Computed values

## gaseous W(CO)5(py)⁻, doublet, anion of: pentacarbonyl(pyridine)tungsten
ωB97X-D3(BJ) results
Hirshfeld charge on the W atom: 0.06 e
least positive Hirshfeld charge on one carbonyl ligand: -0.23 e
most positive Hirshfeld charge on one carbonyl ligand: -0.07 e
Hirshfeld charge on the pyridine ligand: -0.54 e
Hirshfeld spin population on the W atom: 0.00
lowest Hirshfeld spin population on one carbonyl ligand: 0.01

## α-aluminum oxide (R-3c), germanium on the aluminum site complexed with zirconium on the aluminum site, charge -1, spin 1/2, about C3 symmetry, nucleus: O with 4 Al at 1.81 to 2.02 Å, 4.2 Å from the atom with the most spin, mean of 3 alike
r2SCAN on HSE06 geometries results
remark: in a test radical the isotropic part was over 25% off the all-electron value
isotropic ¹⁷O hyperfine coupling a: -4.27 MHz
axial ¹⁷O hyperfine coupling b (A∥ = a + 2b): -0.49 MHz

## cubic hafnium carbide (Fm-3m), one B atom captured by the Hf monovacancy, B (4 C neighbours), off-lattice host C, energy incl. vacancy formation, B delivered from B₂H₆ with H₂ released, μ_Hf = pure Hf
r2SCAN+rVV10 on rescaled r2SCAN geometries results
remark: not checked against measurements
solution energy (without zero-point energy): 7.34 eV
solution energy (with zero-point energy from r2SCAN): 6.99 eV

## cleavage of adsorbed Si₂Cl₆ to adsorbed SiCl₂SiCl₃ plus adsorbed Cl on Ni/Si-terminated NiSi(111) precovered to 1.9 dmap per nm², 1.54 nm² cell, dmap: 1-dimethylamino-2-propoxide
harmonic transition-state theory on RPBE//rev-vdW-DF2 results
remark: the layer has a lower arrangement that the search missed; the saddle is mainly another motion than the bond's breaking; may be too fast, as any rise to the separated fragments isn't counted; the reactant is unbound in this method, so this means little
log10 of the forward rate constant in s⁻¹ (200 °C): -2.3
log10 of the forward rate constant in s⁻¹ (300 °C): 0.2
log10 of the forward rate constant in s⁻¹ (400 °C): 1.9

## fluorinated monoclinic HfO2(-111), with 18.3 F per nm², one impact of a neutral 50 eV Kr atom, incident along the normal, on a line that passes 1.14 Å from F 1.0 Å above the top and 1.30 Å from Hf 0.5 Å below the top, slab at 0 K, depths below the host's highest atom, negative above it
r2SCAN molecular dynamics results
remark: one trajectory, not a mean
gain in potential energy (at 1.2 fs): -0.02 eV
gain in potential energy (at 7.3 fs): 0.11 eV
gain in potential energy (at 13.4 fs): 1.36 eV
gain in potential energy (at 19.6 fs): 5.78 eV
gain in potential energy (at 26.4 fs): 7.88 eV
gain in potential energy (at 34.1 fs): 18.17 eV

## O atom in an interstitial position near the boundary between orthorhombic Hf₀.₅Zr₀.₅O₂(100) and amorphous SiO₂, 0.4 Å into the orthorhombic Hf0.5Zr0.5O2 from interface 1, bonded to 1 Hf + 2 O at charge +2, bonded to 1 Hf + 1 Si + 1 Zr at charge -2
HSE06 hybrid DFT results
remark: one site in one model; the defect moves or rebonds away from this site
net spin moment (charge state -1): 1 μB
length of the O atom's shortest bond, to Si (charge state -1): 1.631 Å
intrinsic atomic orbital (IAO) charge of the O atom (charge state -1): -0.82 e
largest Hirshfeld spin of one atom, on O (charge state -1): 0.78 μB

## α-tin monoxide, nitrogen on the oxygen site complexed with a missing oxygen atom, charge state -1, slightly distorted from C2 to C1 symmetry
RPBE at r2SCAN's lattice results
mean distance from N to 4 Sn neighbours (for the defect's N): 2.205 Å

## 2H-MoTe₂ (P63/mmc) with a substitutional As_Te density of 2.6×10²⁰ cm⁻³ (1% of the Te sublattice), bulk layered structure, periodically repeated neutral impurities, r2SCAN+rVV10 lattice of the pure host, spin-orbit coupling not included
LAK on r2SCAN+rVV10 geometries results
remark: the same calculation in HSE06 missed its lab check
optical effective mass along c (undoped host with as many holes in rigid bands): 1.71 m_e
optical effective mass perpendicular to c (undoped host with as many holes in rigid bands): 0.971 m_e

## B1 lead(II) sulfide, lithium on the lead site, using elemental reference phases for the atomic chemical potentials
r2SCAN+rVV10 with HSE06 band edges results
remark: not checked against measurements
formation energy with Fermi level in mid gap: -1.02 eV
most stable charge with Fermi level in mid gap: -1 e

## otherwise clean (10-10)-oriented InN surface, reaction NH3(g) + C2H5* → NH2* + C2H6(g) (exchange with a surface group; the molecule's H atom bonds to the surface group's C atom, and the rest of the molecule stays on the surface) at a surface In atom, adjacent N-H group, surface supercell of 1.61 nm²
r2SCAN+rVV10 results
Bader charge of the reacting In atom at the transition state: 1.57 e
Bader charge of the reacting C atom at the transition state: -0.34 e
Bader charge of the reacting N atom at the transition state: -1.22 e
Bader charge of the reacting H atom at the transition state: 0.34 e

## clean (110) face of GaAs, neutral O atom on As's site, 1.35 nm² slab cell
r2SCAN+rVV10 results
remark: includes a rearrangement of the surface
mean length of the O atom's bonds to the host (in the top atomic layer): 1.98 Å
mean length of the O atom's bonds to the host (in the third atomic layer): 1.99 Å
mean length of the O atom's bonds to the host (in the fourth atomic layer): 2.00 Å

## ZB gallium arsenide, beryllium on the gallium site complexed with oxygen on the arsenic site, charge 0, C3v symmetry, local vibrational mode: the highest of 3, 2-fold degenerate
r2SCAN meta-GGA results
harmonic wavenumber: 561 cm-1
harmonic wavenumber (64-site cell, one k-point): 567 cm-1

## non-crystalline In–Ga–Zn oxide with [In]:[Ga]:[Zn] = 2:1:3, O atom (bonded to 1 In and 2 Zn; 3.73 Å from the defect) at interstitial H (charge -1; as a hydroxyl; nearest metals Zn at 2.5 Å, In at 2.5 Å, Zn at 2.5 Å, Zn at 2.6 Å and In at 2.7 Å)
LAK on r2SCAN geometries results
remark: such values missed their lab check; a learned potential made the glass; it may ionize in a larger cell; metals trap two of the electrons, and in HSE06 such forms are almost never as stable as charge +1
quadrupole coupling C_Q of ¹⁷O: 3.91 MHz

## indium zinc oxide (amorphous, 5 In per 1 Zn), In atom (bonded to 6 O; 3.62 Å from the defect) at an O vacancy with one H 2.1 Å away (charge -1; as H on metal; the missing O was bonded to 3 In; the metals nearest to the vacant site are In at 1.7 Å, In at 1.8 Å, In at 2.2 Å, In at 3.6 Å and In at 3.9 Å)
r2SCAN meta-GGA results
remark: such values missed their lab check, which had only other elements; a learned potential made the glass; the structure isn't a minimum in HSE06; metals trap two of the electrons, and in HSE06 such forms are almost never as stable as charge +1; the sign means little, as η is near 1
quadrupole coupling C_Q of ¹¹⁵In: -219 MHz
field-gradient asymmetry η: 0.93

## Si(111), with one OH on each top Si atom, ordered monolayer of the aminosilane C8H21NSi (O-H* + R-SiMe2(NMe2) → O-SiMe2R* + HNMe2, R = butyl), 2.61 molecules per square nanometre, with 1 in the computational cell
r2SCAN+rVV10 on rev-vdW-DF2 geometries results
remark: this kind of calculation missed its lab check; such changes were mostly too negative
change in work function on coating (the step in the vacuum level, with no band bending): -0.15 eV

## interstitially incorporated Si in amorphous Ta₄N₅, largest interstitial voids as initial sites, relaxed, arithmetic mean over sites
PBEsol on r2SCAN geometries results
remark: the same calculation in r2SCAN missed its lab check; a learned potential made the glass; an estimate, as the glass settled further at some sites; single hops understate the barrier to diffusion
solution energy at the easiest hop's saddle (against bulk Si): 1.13 eV

## α-quartz germania, silicon on the germanium site complexed with yttrium on the germanium site, charge 0, spin 1/2, about C1 symmetry, nucleus: Ge with 4 O at 1.70 to 1.77 Å, 4.04 Å from the atom with the most spin
DD-PBE0 on HSE06 geometries results
remark: a lower, rearranged state exists
quadrupole coupling eQVzz/h of ⁷³Ge: 33.9 MHz
net spin on the atom (in its Voronoi cell): 0.000 electrons

## reaction Ti(N(CH3)2)2Cl2* → Ti(CH3NCH2)(N(CH3)2)Cl2* + H* on Al-terminated γ-TiAl(110) precovered with 6.6 H per nm², simulation cell of 1.37 nm² in the surface plane
optB88-vdW//rev-vdW-DF2 results
remark: the same calculation in rev-vdW-DF2 missed its lab check on clean surfaces' barriers; the layer rearranges into a lower form than its reference; the layer has a lower arrangement that the search missed; counts from the reactant's rearranged layer; the top may be too high, as its layer is in a higher form than the reactant's
activation barrier from the adsorbed reactant: 1.71 eV

## gas-phase dissociative electron ionization of the WF₆–tetrahydrofuran adduct, e⁻ + WF₆(thf) → WF₅(thf)⁺ + F + 2 e⁻, thf: tetrahydrofuran
PBE0-D3(BJ)//ωB97X-D3(BJ) results
remark: not checked against measurements
thermochemical threshold energy at 0 K: 11.28 eV

## adsorbed BCl₃ on clean RuO₂(110), coverage 0.85 × 10¹⁴ cm⁻², molecular state
r2SCAN+rVV10 results
remark: the slab's magnetism is unchecked; the slab's magnetism is probably much exaggerated; at best metastable, as a reacted form is lower in r2SCAN+rVV10
net Bader charge on the adsorbate: 0.33 e
work function change on adsorption: 0.24 eV
magnitude of the adsorbate's Hirshfeld spin moment: 0.01 μB

## amorphous InGaZnO4 (cooled at 3 K/ps), O atom (neighbours Zn at 1.99 Å (which has 4 O), In at 2.04 Å (4 O), In at 2.10 Å (5 O); 2.31 Å from the defect) at an O vacancy (charge +2; the missing O was bonded to 2 In, 1 Ga and 1 Zn; nearest metals In at 2.3 Å, Zn at 2.4 Å, In at 2.4 Å, Ga at 2.7 Å and Zn at 3.2 Å), 1 eV broadening, energy scale calibrated to ZnO's measured peak
LAK with a full core hole on r2SCAN geometries results
remark: such values missed their lab check; a learned potential made the glass
onset of the O K-edge absorption (where the cross-section reaches 0.25 Mb): 530.24 eV
centroid of the O K-edge absorption (over 528 to 548 eV): 537.98 eV
peak energy of the O K-edge absorption (1st of 5 peaks): 530.5 eV
peak energy of the O K-edge absorption (2nd of 5 peaks): 532.5 eV
peak energy of the O K-edge absorption (3rd of 5 peaks): 535.1 eV
peak energy of the O K-edge absorption (4th of 5 peaks): 540.8 eV

## protonolysis reaction W(NH₂)Cl₅(g) + NH₃(g) → W(NH₂)₂Cl₄(g) + HCl(g)
transition-state theory with Eckart tunneling on PW6B95-D3(BJ)//ωB97X-D3(BJ) results
remark: the same calculation in ωB97M-V missed its lab check on rates
log10 of the rate constant in cm³ molecule⁻¹ s⁻¹ (100 °C, high-pressure limit): -19.9
log10 of the rate constant in cm³ molecule⁻¹ s⁻¹ (200 °C, high-pressure limit): -18.7
log10 of the rate constant in cm³ molecule⁻¹ s⁻¹ (300 °C, high-pressure limit): -17.9
log10 of the rate constant in cm³ molecule⁻¹ s⁻¹ (400 °C, high-pressure limit): -17.3

## As dangling bond (backed by two Ga) with O in place of the As near the interface of Al2O3 on As-terminated GaAs(001), 0.7 Å deep in GaAs, interface 1, top As-terminated GaAs(001)/Al₂O₃ interface
HSE06 hybrid DFT results
remark: one site in one model; this method missed its lab check
isotropic As-75 hyperfine coupling of the atom with the most spin (charge state +1): 88.2 MHz

## the second intermediate in the aqueous cleavage of the Si-O bond of Si(OH)3-OB(OH)3⁻ (a cluster model of borosilicate glass) by HF2⁻ with NH4⁺, 3 further explicit waters, etchant at 1 mol/L, its parts already together, associative path; at this point: adduct
B3LYP-D4/C-PCM results
Si-O distance (bond to the leaving group): 2.047 Å
Si-F distance (new bond): 1.681 Å
angle between the new bond and the bond to the leaving group: 177 degrees

## bare TiN(100) surface, Cl atom (in Cl4W; bonded to W, and to Ti of the surface; one of 4 alike) of the adsorbed product of the step WCl5 → WCl4* + Cl*, areal coverage of 0.86 per square nanometer
PBEsol ΔSCF on r2SCAN+rVV10 geometries results
remark: not checked against measurements; may be in another magnetic state; the product may have lower forms
core-level Cl 2p3/2 binding-energy shift (relative to Cl bonded to H in gaseous HCl, after adding the adsorbate-free surface's work function): -5.33 eV

## thermal ALD of tungsten films on W(110) from WCl₆, with Si₂H₆ as the second reactant, doses: 10 Pa for 2 s then 100 Pa for 10 s, with 5 s purges
a mean-field microkinetic model on RPBE//rev-vdW-DF2 (worse than guessing on published processes) results
remark: this model missed its lab check; some by-products' volatility is assumed
lowest temperature of the ALD window (scanned from 50 to 400 °C): 275 °C
highest temperature of the ALD window (scanned from 50 to 400 °C): 400 °C

## amorphous In-Ga-Zn oxide (In:Ga:Zn = 1:4:1), O atom (bonded to 1 In and 3 Ga; to 3 Ga without the defect; 3.43 Å from the defect) at interstitial H (charge +1; as a hydroxyl; nearest metals Zn at 2.5 Å, Ga at 2.6 Å, In at 2.6 Å, Ga at 2.8 Å and Ga at 2.8 Å)
HSE06 on r2SCAN geometries results
remark: such values missed their lab check; a learned potential made the glass; includes a lasting rearrangement of the glass
quadrupole coupling C_Q of ¹⁷O: 3.49 MHz

## hexagonal molybdenum phosphide (P-6m2), platinum on the molybdenum site
optB86b-vdW on r2SCAN geometries results
remark: not checked against measurements
solution energy (against bulk Pt and bulk Mo): 2.10 eV

## grain-boundary Zr in fcc Cu (Σ9 asymmetric tilt, planes (111)/(-1-15), axis [1-10]), most favorable segregation site, 1 solute per 1.00 nm²
r2SCAN meta-GGA results
shortest Zr-Cu distance from the solute: 2.59 Å
Bader charge of the Zr solute: 1.56 e
Voronoi volume of the Zr solute: 14.1 Å³

## interstitially incorporated Re in amorphous Cu₅₀Zr₅₀, largest interstitial voids as initial sites, relaxed, arithmetic mean over sites
PBEsol on r2SCAN geometries results
remark: not checked against measurements; a learned potential made the glass
solution energy (against bulk Re): 0.32 eV
solution energy at the easiest hop's saddle (against bulk Re): 1.14 eV

## the reaction RuCp2* → Ru(cyclo[CCHCHCHCH])(Cp)* + H* on Al-terminated RuAl(100) precovered with 16.1 H per nm², 1.61 nm² cell
r2SCAN+rVV10//rev-vdW-DF2 results
remark: the same calculation in rev-vdW-DF2 missed its lab check on clean surfaces' barriers; the barrier may be too high, as the path starts above the reactants' lowest state; the barrier may be too low, as DFT didn't follow the whole path; it binds differently on the clean surface
energy of the transition state less that on the clean surface, both relative to the gas: -1.38 eV

## a-SiO₂ surface at a coverage of 4.1 F nm⁻², etch step (*O)SiF3 + FNO(g) → *ONO + SiF4(g) (FNO breaking the last Si-O back bond; once the site has reacted with 2 HF), reacting Si initially has nearest neighbors F at 1.56, 1.57 and 1.57 Å and O at 1.60 Å and loses its bond to the one at 1.60 Å, 1.45 nm² cell
transition-state theory on HSE06-D3(BJ)//r2SCAN+rVV10 with a CCSD(T) cluster correction results
remark: r2SCAN+rVV10 missed its lab check on barriers; a lower path may exist; one patch of a glass that a learned potential made; one site of one small amorphous model; the surface is metastable, as it has a lower form
log10 of the rate of crossing the barrier in s⁻¹ (from the gas at 1 Torr, per free site, 25 °C): -5.2
log10 of the rate of crossing the barrier in s⁻¹ (from the gas at 1 Torr, per free site, 250 °C): -2.8
log10 of the rate of crossing the barrier in s⁻¹ (from the gas at 1 Torr, per free site, 600 °C): -1.4
log10 of the rate constant of crossing the barrier in s⁻¹ (from the adsorbed state, 25 °C): -0.1
log10 of the rate constant of crossing the barrier in s⁻¹ (from the adsorbed state, 250 °C): 4.4
log10 of the rate constant of crossing the barrier in s⁻¹ (from the adsorbed state, 600 °C): 6.8